formula & space group & case & experiment & method & remark & result \\
\hline
tetragonal NaLaZr2O6 & No. 121 & - & - & PBE & - & calculated lowest direct band-gap energy E_dir 3.750 eV \\
monoclinic W4Se3Te5 & No. 6 & - & - & LDA & doubtful: it includes the strain energy of another functional's geometry & ΔHf -0.22 eV atom⁻¹ \\
trigonal Cu3IBr2 & No. 164 & - & - & LDA & without LO-TO splitting & highest-frequency Γ mode without LO–TO splitting 145 cm⁻¹ \\
tetragonal BaPbTi2O6 & No. 123 & ε_biax = -2.25% in the (001) plane & - & PBEsol & - & strain along the (001) plane normal 1.812 % \\
monoclinic Cd6SSe5 & No. 8 & - & - & PBE0 & - & calculated lowest direct band-gap energy E_dir 2.187 eV \\
monoclinic SnGe3S4 & No. 12 & - & - & LDA & - & mean atomic volume 19.9 Å³/atom \\
monoclinic platinum diphosphide & No. 15 & - & PtP2 (Pa-3): density = 9.01 g/cm³ & PBE & - & theoretical density 8.309 g/cm^3; mean NN distance 2.272 angstrom; a-axis lattice constant 7.045 angstrom; b 5.861 angstrom; c 5.860 angstrom; β angle of the conventional unit cell 121.9 degrees \\
rhombohedral MgZnGe2O6 & No. 146 & -0.8% axial strain in the [0001] direction & - & PBEsol & - & strain energy 0.581 meV/atom; axial stress under uniaxial loading (tensile positive) -2.015 GPa \\
trigonal Sn4S3Se4Te & No. 156 & - & - & rev-vdW-DF2 & - & electronic DOS in a window of about ±0.4 eV centered on the Fermi energy 0.450 states/eV per atom \\
gamma-titanium monoaluminide & - & ε_biax = -2.4% in the (100) plane & - & MACE-MPA-0 (machine-learned potential) & - & mean atomic volume 15.7 Å³/atom \\
Bi2FeAlO6 & R3 & - & - & MACE-MPA-0 (machine-learned potential) & - & B0 105 GPa \\
cubic MgCdIn4S8 & No. 216 & - & - & r²SCAN & - & calculated lowest direct band-gap energy E_dir 2.150 eV \\